Calculated properties

We ran r2SCAN on MgZr2Co3 (P4/mmm) and found that its bulk modulus is 104 GPa. We ran r2SCAN on Sc2O2Se (P-3m1) and found that its bulk modulus is 137 GPa.